compound & symmetry & case & functional & single-grain lattice thermal conductivity κ_l (a axis, 100 nm grain) [W/m-K] & grain-interior phonon thermal conductivity parallel to b at 100 nm grain size [W/m-K] & c-axis κ_ph within one 100 nm crystallite [W/m-K] \\
\hline
P1 S1 Se3 Y1 & P-1 & T = 600 K & r2SCAN+rVV10 & 1.1 & 0.86 & 0.34 \\
F1 O3 V2 & Cmcm & T = 600 K & r2SCAN+U & 7.4 & 5.5 & 10 \\